Computed values

According to DFT-PBEsol, Mo_Ti (next to 6 Al and 6 Ti) in AlTi (space group Pmma, No. 51) (1-in-16 replacement) has a D(E) averaged from about 0.4 eV below to about 0.4 eV above EF of 0.933 states/eV per atom.
At the DFT-PBEsol level, P_S (3-fold site) in Ag2V3SbS6 (space group P31m, No. 157) (1-in-18 replacement) shows a D(E) averaged from about 0.4 eV below to about 0.4 eV above EF of 0.536 states/eV per atom.
According to DFT-HSE06, neutral V_Zr (next to 4 Ag and 8 Zr) in AgZr4Hf (space group P4/mmm, No. 123) (24-atom host supercell) has a D(E) averaged from about 0.4 eV below to about 0.4 eV above EF of 0.919 states/eV per atom.
According to r²SCAN+SOC, PdNi2Si4 (space group R-3m) (remark: doubtful) has a D(E) averaged from about 0.4 eV below to about 0.4 eV above EF of 0.244 states/eV per atom.
At the DFT-r2SCAN level, Pd_Pt in PtRh9Ir2 (space group P4/mmm, No. 123) (1-in-4 replacement) shows a D(E) averaged from about 0.4 eV below to about 0.4 eV above EF of 1.259 states/eV per atom.
At the DFT-r2SCAN level, CuPtIr4 (space group Amm2, No. 38) shows a D(E) averaged from about 0.4 eV below to about 0.4 eV above EF of 1.168 states/eV per atom.
At the AM05 level, S_O in BiLa2O2 (space group I4/mmm, No. 139) (1-in-10 replacement) shows a D(E) averaged from about 0.4 eV below to about 0.4 eV above EF of 0.186 states/eV per atom.
At the TM level, AuPd11Mg4Ca8As16 (space group I-4m2, No. 119) shows a D(E) averaged from about 0.4 eV below to about 0.4 eV above EF of 0.357 states/eV per atom.
At the v2-sregTM level, P_S (3-fold site) in Bi3S4 (space group R-3m, No. 166) (1-in-16 replacement) shows a D(E) averaged from about 0.4 eV below to about 0.4 eV above EF of 0.299 states/eV per atom.
At the HSE06+D3(BJ) level, ZrHf2Se2Te4 (space group P3m1, No. 156) shows a D(E) averaged from about 0.4 eV below to about 0.4 eV above EF of 0.113 states/eV per atom.
At the DFT-HSE06 level, Ce substituting for Ba in cubic perovskite BaMoO3 (space group Pm-3m) (12.5% Ce) shows a D(E) averaged from about 0.4 eV below to about 0.4 eV above EF of 0.348 states/eV per atom.
According to DFT-PBEsol, neutral Pd_Cu (site 3 of 4) in Cu8PdSc3 (space group P3m1, No. 156) (36-atom host supercell) has a D(E) averaged from about 0.4 eV below to about 0.4 eV above EF of 0.600 states/eV per atom.